1. Ba2CaSr3F6 (C2/m): rev-vdW-DF2 (remark: doubtful: it includes the strain energy of another functional's geometry) ΔE_mix vs. R-3m BaSrF2 and R-3m CaSrF2 4.151 meV/atom